Computed values

Within r2SCAN meta-GGA, a neutral Ru vacancy (14-fold site) in NbRu3Si2 (P4/mmm) (24-atom cell) is found to have a near-Fermi-level density of states (DOS, window half-width ≈ 0.4 eV) of 0.485 states/eV per atom.
Within MS-B86bl, Ti5Si3O (P63/mcm) is found to have a near-Fermi-level density of states (DOS, window half-width ≈ 0.4 eV) of 0.509 states/eV per atom.
Within HSE06 hybrid DFT, the V_Ag^{0} defect (14-fold site) in Mg3Ag4Al (R-3m) (32-atom cell) is found to have a near-Fermi-level density of states (DOS, window half-width ≈ 0.4 eV) of 0.250 states/eV per atom.
Within GGA-PBEsol, a 2D sheet of TaW2S4Se2 is found to have a near-Fermi-level density of states (DOS, window half-width ≈ 0.4 eV) of 0.340 states/eV per atom.